Computed values

crystal; space group; system; functional; remark; result
(100)-oriented Sc4CN surface; C2/m; -; r2SCAN meta-GGA; -; γ_surf 1.41 J m⁻²
Li2In2SiS6; Cc; -; derived from HSE06, and from the study of self-trapping (r²SCAN+rVV10, with the carrier's self-interaction removed), with any spin-orbit correction; -; calculated Eg (incl. any SOC shift) − STH level depth 1.95 eV
ordered Sn0.75Ge0.25O2; Immm; -; evGW0 from r²SCAN; -; minimum direct band gap (evGW0) 3.56 eV
RbCeCuTe4; P4/nmm; -; r²SCAN+rVV10; -; "maximum magnetic moment on an individual atom 1.00 μB; magnetisation μ0M 0.05 T; spin polarization ratio at the Fermi energy (absolute value) 8 %; E(lowest non-FM order) − E(FM) 5 meV per magnetic atom"
Zr2AgCd; P4/mmm; -; r2SCAN meta-GGA; -; V/N 20.8 Å³/atom
(010)-oriented Sc4HfN5 surface; Immm; -; DFT (PBEsol); -; γ_surf 1.45 J m⁻²
(103)-oriented Sc2RhGa surface; P4/mmm; -; r²SCAN+rVV10; -; γ_surf 1.68 J m⁻²
Fe5B2; Cmmm; Zn_{i} center; r2SCAN meta-GGA; with one B atom pushed out of its site, with the framework broken; binding energy of an extra zinc atom to the host lattice -4.19 eV